Simulation summary

r²SCAN predicts that CaNi2CuGa4 in R-3m has a mean Bader atomic volume of calcium of 14.9 Å³, a mean Bader atomic volume of nickel of 15.0 Å³, a mean Bader atomic volume of copper of 11.8 Å³ and a mean Bader atomic volume of gallium of 17.8 Å³.
r²SCAN+rVV10 gives monoclinic P₂Se in P2₁/m a mean Bader atomic volume of phosphorus of 17.6 Å³ and a mean Bader atomic volume of selenium of 28.6 Å³.
r²SCAN predicts that orthorhombic La₂YRh in Pnma has a mean Bader atomic volume of lanthanum of 31.1 Å³, a mean Bader atomic volume of yttrium of 25.5 Å³ and a mean Bader atomic volume of rhodium of 33.5 Å³.
r²SCAN predicts that tetragonal TiMn₄Al₃ in P4/mmm has a mean Bader atomic volume of titanium of 10.8 Å³, a mean Bader atomic volume of manganese of 16.4 Å³ and a mean Bader atomic volume of aluminum of 12.4 Å³.
r²SCAN predicts that orthorhombic VSnSb in Fddd has a mean Bader atomic volume of vanadium of 12.3 Å³, a mean Bader atomic volume of tin of 23.4 Å³ and a mean Bader atomic volume of antimony of 25.2 Å³.
r²SCAN gives orthorhombic KPaUO₆ in Imma a mean Bader atomic volume of potassium of 25.0 Å³, a mean Bader atomic volume of protactinium of 15.9 Å³, a mean Bader atomic volume of uranium of 14.3 Å³ and a mean Bader atomic volume of oxygen of 18.1 Å³.
r²SCAN+U predicts that triclinic MnBO₃ in P1̄ has a mean Bader atomic volume of manganese of 8.0 Å³, a mean Bader atomic volume of boron of 1.5 Å³ and a mean Bader atomic volume of oxygen of 12.1 Å³.
r²SCAN gives orthorhombic TiPd₂Pt₃ in Cmmm a mean Bader atomic volume of titanium of 8.9 Å³, a mean Bader atomic volume of palladium of 14.7 Å³ and a mean Bader atomic volume of platinum of 17.2 Å³.